Computed values

bare TiN(100), reaction [C4H7O]* + Ru(dmbd)(CO)3 → [C4H7O]Ru(dmbd)(CO)2* + CO (Ru(dmbd)(CO)3 = tricarbonyl(2,3-dimethylbutadiene)ruthenium) at a full inhibitor layer of butanal (bound by butanal → C4H7O* + ½ H2; 5.6 per nm²), 1.78 nm² cell / optB88-vdW//r²SCAN+rVV10 (remark: not checked against measurements; a spectator ligand has slipped on or left its metal) / energy of the transition state with respect to the separated reactants: 2.22 eV / activation barrier relative to the adsorbed state: 3.09 eV / reaction energy from the separated reactants to the adsorbed products: 2.21 eV / reaction energy from the separated reactants to the separated products: 2.24 eV
Si(110) with a single hydrogen atom chemisorbed on each first-layer silicon atom, etch step H2O2(g) → H2O (near the surface, with no covalent bond to it) + O (on the site's own Si and its neighbour Si), with the surface's Si-Si (the named bond) parted (the first reaction of H2O2 near the Si-Si chain bond of (*Si)(*SiH)SiF2; once the site has reacted with 1 HF), cell area 1.25 nm² / r²SCAN+rVV10 / zero-point energy correction to the barrier relative to the adsorbed reactant: -0.03 eV / transition-state ZPVE relative to that of the separated reactants: 0.01 eV / ZPE correction to E$_{ads}$ (before reaction): 0.05 eV / zero-point energy difference, product minus isolated reactants: 0.05 eV
t-ZrO$_{2}$ (110) slab in vacuum (P42/nmc, 6 cation layers), indexing cell 3.6 Å × 3.6 Å × 5.2 Å, HCl uptake of 1 per 26 Å² per side / LDA on r²SCAN+rVV10 geometries (remark: not checked against measurements; the film left that phase as it relaxed, and what it became depends on the search) / surface excess energy per unit area relative to the parent crystal and gaseous HCl at 0 K, averaged over both sides: 0.238 J/m² / relative energy (references: bulk monoclinic P21/c and free HCl, 0 K): 120.2 meV per cation / average adsorption energy E$_{ads}$ per HCl molecule, referenced to the clean slab (negative if favourable): -3.161 eV
gaseous Mg(NH2)(NEt2), name: amido(diethylamido)magnesium / ωB97M-V without VV10//ωB97X-D3(BJ) / net dipole moment: 0.27 D
amorphous InGaZnO$_{4}$ with a low mass density of 5.24 g cm⁻³, O atom (neighbours Zn at 1.85 Å (which has 3 O), Ga at 1.90 Å (5 O), Ga at 1.95 Å (4 O); 3.53 Å from the defect) at an O vacancy (charge 0; the missing O was bonded to 1 In, 1 Ga and 1 Zn; nearest metals Ga at 1.5 Å, In at 1.9 Å, Zn at 3.0 Å, Zn at 3.4 Å and Zn at 3.7 Å) / r2SCAN (remark: not checked against measurements; a learned potential made the glass; with the core hole its sign may differ) / initial-state O 1s core-level binding energy shift relative to the O average in the defect-free film: 0.47 eV / initial-state O 1s core-level binding energy shift relative to the same atom in the defect-free structure: 0.47 eV
unsupported 6-cation-layer HfO$_{2}$ (010) slab cleaved from the centrosymmetric orthorhombic Pbcn phase, indices based on a 4.9 × 5.7 × 5.2 Å unit cell, bare surfaces / one-shot HSE06 on r²SCAN+rVV10 orbitals and geometries (remark: this method missed its lab check; the k-mesh can miss a band edge) / E$_{vac}$ − E$_{VBM}$(bulk) averaged over both surfaces: 8.58 eV
reaction Ni(CO)4* → Ni(CO)3* + CO* on Al/Ni-terminated NiAl(110) precovered with 5.3 CH3 per nm², supercell area of 0.94 nm² / rev-vdW-DF2 (remark: counts from the reactant's rearranged layer; the top may be too high, as its layer is in a higher form than the reactant's) / Ni-C bond length in the transition state (breaking bond): 2.33 Å / transition-state imaginary-mode wavenumber with immobile slab atoms, sign dropped: 13 cm⁻¹ / total net Bader charge of the adsorbed species in the TS geometry: -1.44 e / ZPE(TS) − ZPE(reactant state): -0.04 eV
the aqueous conversion of [RuO2(OH)(H2O)2]⁺ (trigonal bipyramidal, singlet) to [RuO(OH)3(H2O)2]⁺ (octahedral, singlet), balanced by liquid water / r²SCAN-D4/SMD//B3LYP-D4 with no outer waters (remark: not checked against measurements; a closed shell was kept, though an open one is lower) / ΔG⦵ at 25 °C: 8.1 kJ/mol